compound, space group, case, functional, remark, surface energy σ [J m-2]
MgAl4, P-1, "(010) surface, 14.1 Å film", DFT (PBEsol), -, 0.99
tetragonal ordered Sn0.5Ge0.5O2(100), "P-421m, tetragonal", 6.9 Å slab, DFT (PBEsol), -, 1.11
trigonal Sn2NiAg(10-10), "P-3m1, trigonal", 3.6 Å slab, DFT (PBE), -, 0.73
CsCl-type FeCo(110), -, 11.9 Å slab, WC, doubtful: it includes the strain energy of another functional's geometry, 2.61
tetragonal NaK2Cl3(110), "I4/mmm, tetragonal", 9.3 Å slab, PET-OMat-S (machine-learned potential), -, 0.09
vacancy-ordered double perovskite Cs2SnBr6, Fm-3m, "(111) surface, 18.7 Å film", r2SCAN meta-GGA, -, 0.08
antifluorite Li2Te(111), -, 14.9 Å slab, PET-MAD-S 1.6+D3(BJ) (machine-learned potential), -, 0.39
ScCuSi, P-62m, "(10-10) surface, 21.9 Å film", DFT (PBEsol), -, 2.04
tetragonal Ga3AsSb2(100), "I-4m2, tetragonal", 4.2 Å slab, r2SCAN meta-GGA, -, 0.48
rock-salt MgS(110), -, 3.7 Å slab, DFT (PBEsol), -, 0.77
monoclinic Cu3Ni2(100), "C2/m, monoclinic", 10.8 Å slab, DFT (PBEsol), -, 2.40
trigonal Zn3CdS2Se2(11-20), "P3m1, trigonal", 6.0 Å slab, revPBE, doubtful: it includes the strain energy of another functional's geometry, 0.27
orthorhombic WNbO4(010), "Cmmm, orthorhombic", 7.0 Å slab, DFT (PBEsol), -, 1.14
rhombohedral ordered Mg0.5Zn0.5O(11-20), "R-3m, rhombohedral", 6.0 Å slab, MACE-MPA-0 (machine-learned potential), -, 1.66
wurtzite BN(10-10), -, 6.6 Å slab, DFT (PBE), doubtful: it includes the strain energy of another functional's geometry, -0.47
orthorhombic PtSi(001), -, 9.0 Å slab, PET-OMat-S (machine-learned potential), -, 1.37